{"compound": "α-cristobalite SiO₂(101) (4.9 single silanols per nm²) with adsorbed NbCl₅", "system": "molecular adsorbate, areal density 0.61 nm⁻²", "method": "r2SCAN+rVV10", "remark": "this method missed its lab check", "E_slab+ads − E_slab − E_ads,free [eV]": -1.08}